crystal  symmetry  system  method  remark  relative enthalpy ΔH vs. the P4/nmm polymorph [meV per atom]
orthorhombic Pb2SSe  Pmmn  under 1.5 GPa pressure  r2SCAN+rVV10  doubtful: it includes the strain energy of another functional's geometry  -1.08